DFT results

Within r²SCAN, YMnRuGe2 (F222) is found to have a volume of 17.4 Å³/atom.
Fe3Ni3Sb2As (P-6, No. 174) was studied in MS0 (remark: not the ground state), where its calculated bandgap energy equals 0.00 eV.
ScZrTaO6 (P42nm, No. 102) (+2.4% biaxial strain in the (001) plane, other dimensions held) was studied in r2SCAN+rVV10, where its strain-induced change in total energy equals 18.96 meV atom⁻¹ and its mean in-plane stress (negative in compression) equals 9.858 GPa.
PS2 (C2, No. 5) was studied in SCAN+rVV10, where its volume equals 23.1 Å³/atom.
Within DFT-LDA, Mo2NiAl3 (R-3m, No. 166) is found to have a density of states within about 0.2 eV of the Fermi energy of 0.488 states/eV per atom.
Within r2SCAN+D3(BJ), AgHS (Aem2, No. 39) (remark: doubtful: it relaxed to a cell whose proportions differ from the given one's by over 8%) is found to have a frequency of the lowest Γ-point optical mode (negative values denote imaginary frequencies) of 48.74 cm^-1.
Within BLYP, MgYIr2Ga2 (P-3m1, No. 164) (+1% biaxial strain in the (0001) plane) is found to have a density of states within about 0.2 eV of the Fermi energy of 0.303 states/eV per atom.
Within HSE, RhCu2In (P4/mmm) (+2.4% uniaxial strain along [001], other dimensions held) (remark: without LO-TO splitting) is found to have a highest Γ-point phonon frequency of 212 cm^-1.
AlGaNP (P1, No. 1) was studied in rVV10, where its formation energy equals -0.50 eV/atom.
Within mTASK, MnSbO2I (P21/m, No. 11) (remark: not the ground state) is found to have a calculated bandgap energy of 3.10 eV.
BaNiO3 (barium nickel trioxide) (P63mc, No. 186) was studied in HISS, where its calculated bandgap energy equals 3.76 eV.
Within r2SCAN+D3(BJ), CaBr2 (R-3m) (remark: doubtful: two programs disagree under rev-vdW-DF2) is found to have a c-axis κ_lat at 300 K of 0.953 W/mK.
Ta2NiIrPt2Zn2 (C222, No. 21) (-1.6% biaxial strain in the (001) plane) was studied in r²SCAN, where its frequency of the lowest Γ-point optical mode (negative values denote imaginary frequencies) equals 74.77 cm^-1.
Zr3Co4Ge4 (Immm) was studied in PET-OMat-S (machine-learned potential), where its modulus of rigidity (Hill average) equals 87.07 GPa, its Hill Young's modulus E_H equals 220.8 GPa, its Voigt-Reuss-Hill Poisson ratio ν_VRH equals 0.268, its longitudinal sound velocity v_l (polycrystalline) equals 5.849 km s⁻¹, its polycrystalline shear wave velocity equals 3.294 km s⁻¹ and its elastic Debye temperature θ_D equals 441.9 K.
Within B1WC, LiLaS2 (I41/amd, No. 141) is found to have a calculated minimum direct band gap of 3.259 eV.
ordered Cs2S0.5Se0.5 (R-3m, No. 166) was studied in EV93 (remark: doubtful), where its directionally averaged hole effective mass (harmonic mean) equals 2.259 mₑ.
YPd2As2 (P-3m1, No. 164) was studied in GGA-PBEsol, where its volume equals 19.1 Å³/atom.
Within PET-OMat-S (machine-learned potential), YLuNi2Sb2 (P-4m2) (1 + 1 superlattice) is found to have a lattice thermal conductivity (κ_xx + κ_yy + κ_zz)/3 at 300 K of 5.743 W/mK, an in-plane (⊥ c) lattice thermal conductivity at 300 K of 5.838 W/mK, a c-axis κ_lat at 300 K of 5.553 W/mK and a mean κ_lat of the monoisotopic crystal at T = 300 K of 5.834 W/mK.
Within PBEsol+DMFT, MoSi2-type Zr2Pd (I4/mmm) is found to have a calculated bandgap energy of 0.00 eV.
Within r²SCAN, NbRh4Al5 (P4/mmm, No. 123) is found to have a bulk resistivity at room temperature of 11.8 uOhm cm.
ordered Sn0.1Si0.4Ge0.5 (R3m, No. 160) was studied in GGA-PBEsol, where its formation energy equals 0.06 eV/atom.
Within rVV10, Zr2GaSb3 (P-4m2) (+3.6% shear strain between [100] and [001]) is found to have a density of states within about 0.2 eV of the Fermi energy of 0.386 states/eV per atom.
CaGe4O9 (C2, No. 5) (+1% biaxial strain in the (010) plane, other dimensions held) was studied in DFT-LDA, where its strain-induced change in total energy equals 2.327 meV atom⁻¹ and its mean in-plane stress (negative in compression) equals 3.135 GPa.
Ag8Al (I4/mmm) (+3% biaxial strain in the (110) plane, other dimensions held) was studied in GGA-PBEsol (remark: without LO-TO splitting), where its highest Γ-point phonon frequency equals 177 cm^-1.
Within GGA-PBEsol, ordered In0.75Al0.25Bi (P-4m2, No. 115) is found to have a modulus of rigidity (Hill average) of 14.96 GPa, a Hill Young's modulus E_H of 39.60 GPa, an elastic modulus C11 of 59.30 GPa, an elastic modulus C12 of 22.70 GPa, an elastic modulus C13 of 30.43 GPa and an elastic modulus C33 of 50.10 GPa.
Cu2CdSnSSe3 (Cm, No. 8) was studied in optPBE-vdW (remark: without LO-TO splitting), where its highest Γ-point phonon frequency equals 281 cm^-1.
Au3Ag4 (Immm, No. 71) (+3.6% uniaxial strain along [010], other dimensions held) was studied in r²SCAN, where its average nearest-neighbor distance equals 2.876 Å, its minimum first-shell coordination distance d_min of Ag equals 2.876 Å and its largest Ag–ligand distance in the first coordination shell equals 2.973 Å.
YZrSnC (P63mc) was studied in GGA-PBEsol, where its calculated bandgap energy equals 0.00 eV.
ordered In0.375Ga0.625P (P3m1, No. 156) was studied in DFT-LDA (remark: doubtful: it includes the strain energy of another functional's geometry), where its formation energy equals -0.29 eV/atom.
Within r²SCAN, Y2TiNiCu2Al3 (Amm2) is found to have a ρ_calc of 5.237 g cm⁻³, an average nearest-neighbor distance of 2.585 Å, a cell length a of 3.954 Å, a b-axis lattice constant of 11.72 Å, a lattice parameter c of 6.740 Å and a mean distance d_avg of the 11 nearest atoms from the Ti site of 2.890 Å.
Cu2HgSnTe4 (I-42m, No. 121) was studied in vdW-DF2, where its calculated bandgap energy equals 0.00 eV.
Within DFT-LDA, ordered Mg0.125Cd0.875S (P3m1, No. 156) (remark: doubtful: it includes the strain energy of another functional's geometry) is found to have a formation energy of -0.80 eV/atom.